When H2O on an a-SiO2 slab with surface densities of 2.1 trimethylsiloxy and 2.1 OH per nm² (non-dissociative adsorption, θ = 0.69 nm⁻²) is calculated with r2SCAN+rVV10 (remark: distant slab atoms move, so it may depend on the cell's size; one small patch, and a learned potential made the glass; the surface is metastable, as it has a lower form), the q_ads (Bader, net) is 0.02 e and the vacuum level shift ΔE_vac due to adsorption is -0.08 eV.
When BuOH adsorbed on Ru(0001), with a quarter layer of O in hcp hollows (2×2) (coverage 0.99 per nm², intact) is calculated with r2SCAN+rVV10, the q_ads (Bader, net) is 0.06 e and the work function change upon adsorption is -0.88 eV.
We ran r2SCAN+rVV10 on SiMe3F adsorbed on hydroxylated α-Al2O3(0001), with 15.3 bridging OH per nm² (non-dissociative adsorption, θ = 0.73 nm⁻²) and found that its q_ads (Bader, net) is -0.01 e and its vacuum level shift ΔE_vac due to adsorption is -0.13 eV.
When MoCp(CO)2(NO) adsorbed on Mo(110) precovered with 1.7 (Cp) per nm² (slab area 1.75 × 10⁻¹⁴ cm² per cell) is calculated with rev-vdW-DF2 (remark: an adsorbed state may be short-lived; it may split as it lands), the total net Bader charge summed over the adsorbate atoms is -3.04 e, the adsorption-induced work function change is -0.09 eV and the largest harmonic frequency of the adsorbed species is 3156 cm^-1.
We ran r2SCAN+rVV10 on Rh(111) with adsorbed C2H6 and no other surface species or termination layer (non-dissociative adsorption, θ = 1.01 nm⁻²) and found that its q_ads (Bader, net) is 0.00 e and its work function change upon adsorption is -0.44 eV.
We ran rev-vdW-DF2 on CH3CHOH on Ir(111) and found that its total net Bader charge summed over the adsorbate atoms is -0.05 e, its change in work function due to adsorption of one adsorbate per 1.03 nm² is -0.75 eV and its largest harmonic frequency of the adsorbed species is 3505 cm^-1.
When adsorbed CH4 on clean CoSi2(111) with a Si–Co–Si triple layer as the outermost layer (non-dissociative adsorption, θ = 0.91 nm⁻²) is calculated with r2SCAN+rVV10, the q_ads (Bader, net) is -0.02 e and the work function change upon adsorption is -0.04 eV.
When adsorbed H2S on Si(111):F with every surface Si site bearing one F (non-dissociative adsorption, θ = 0.87 nm⁻²) is calculated with r2SCAN+rVV10 (remark: an idealized termination), the q_ads (Bader, net) is 0.07 e and the vacuum level shift ΔE_vac due to adsorption is -0.31 eV.
We ran rev-vdW-DF2 on SiHOC(CH3)(CHC(CH3)(O)) adsorbed on Ni/Si-terminated NiSi(010) (axes b < a < c) and found that its total net Bader charge summed over the adsorbate atoms is -1.64 e, its change in work function due to adsorption of one adsorbate per 1.16 nm² is -0.73 eV and its largest harmonic frequency of the adsorbed species is 3041 cm^-1.